ordered Ta₀.₅Nb₀.₅N in #25 was studied in LDA, where its density of states N(E) averaged over approximately EF ± 0.4 eV equals 0.100 states/eV per atom, its polycrystalline shear modulus in the Voigt-Reuss-Hill approximation equals 249.5 GPa and its Young's modulus (Voigt–Reuss–Hill average) equals 610.1 GPa. A neutral H interstitial in Si2SnGe in Pmm2 (24-atom cell, from the pure elements) was studied in rSCAN (remark: doubtful: it includes the strain energy of another functional's geometry), where its E_f equals 1.21 eV.